MnTe2 (Cmcm), neutral Mn-on-Te antisite, 24-atom cell, Te-rich; r2SCAN+rVV10; formation enthalpy 1.00 eV
CoRh<sub>3</sub>Cu<sub>4</sub>Al<sub>8</sub> (Imm2); PET-OMat-S (machine-learned potential); G<sub>H</sub> 79.49 GPa; VRH Young's modulus 202.3 GPa; frequency of the highest optical mode at Γ in the computed cell 493.7 cm-1; excess enthalpy over a mechanical mixture of Cmme RhCuAl<sub>2</sub> and Cmme CoCuAl<sub>2</sub> 3.207 meV atom⁻¹; ν<sub>H</sub> 0.273; longitudinal sound speed in the polycrystalline material 6.236 km s⁻¹